We ran HSE06 on Hf2 Nb1 Pd15 Si3 (space group #65) and found that its density of states N(E) averaged over approximately E_F ± 0.4 eV is 0.349 states/eV per atom.

When a (110)-oriented Nb2 Ta2 Ti1 surface (space group #12) (t_film = 8.7 Å) is calculated with HISS (remark: doubtful: it includes the strain energy of another functional's geometry), the specific surface energy is 2.70 J/m².

We ran r²SCAN+rVV10 on a neutral W vacancy in W2TiMoTe8 (space group P1) (24-atom cell) and found that its mean radial shift ⟨Δr⟩ of the defect's first neighbours (negative if inward) is -0.053 Å and its maximum host-atom displacement is 0.157 Å.

When a (100)-oriented Cd5 O1 S4 surface (space group #119) (t_film = 8.1 Å) is calculated with PBEsol (remark: doubtful: the cells may differ in a second way, such as a distortion that only some of them made, so their differences needn't come from the stated change), the CBM depth below vacuum is 4.64 eV.

Experimentally, Mn1 Pt3 (Cu3Au type, Pm-3m) has a saturation moment per atom of 1.01 μB (0 K, ordered state). When Mn1 Pt3 (space group #194) is calculated with PBEsol, the net magnetic moment μ is 1.00 μB/atom.

We ran PBEsol+D3(BJ) on an ultrathin sheet of Cl1 Sb1 Se1 (space group #12) (4 monolayers) and found that its theoretical energy band gap is 0.95 eV.

We ran r2SCAN on Li1 Nb3 O12 Sr4 (space group #229) and found that its enthalpy of formation is -3.14 eV/atom.

When a (001)-oriented Ba2 Cu1 O8 P2 surface (space group #12) (t_film = 19.8 Å) is calculated with HISS (remark: not the ground state), the theoretical energy band gap is 4.68 eV.